Crystal & Space group & System & Theory & Remark & Surface energy σ [J/m²] & experiment \\
\hline
Zn2AsCl (101) & I-42d & - & r²SCAN+rVV10 & - & 0.44 & - \\
CdK2GeSe4 (201) & Pca21 & - & r²SCAN+rVV10 & - & 0.43 & - \\
Os2B (0001) & P63/mmc & - & DFT-r2SCAN & - & 3.30 & - \\
Rh2B (310) & P42/mnm & - & DFT-r2SCAN & perhaps lowered by a distortion & 1.89 & - \\
2H-elemental silicon (10-11) & - & - & DFT-r2SCAN & - & 1.58 & Si (Fd-3m): surface energy = 1.23 J/m² ({111} implied) \\
MgLa2O4 (100) & P42/ncm & - & DFT-r2SCAN & - & 1.14 & - \\
Zn4KAs2P (103) & P4/mmm & - & DFT-r2SCAN & - & 0.36 & - \\
PdCoNaO4 (121) & Imma & ISPIN = 1 & DFT-r2SCAN & may be polar & 1.36 & - \\
WTe3O9 (10-11) & P31c & - & r²SCAN+rVV10 & - & 0.77 & - \\
TaLuP2 (20-23) & P63/mmc & - & DFT-r2SCAN & - & 1.80 & - \\
AlGa2LaN4 (0001) & P3121 & - & DFT-r2SCAN & - & 1.70 & - \\
GaAl4 & R-3m & (10-14) surface & DFT-r2SCAN & - & 0.81 & - \\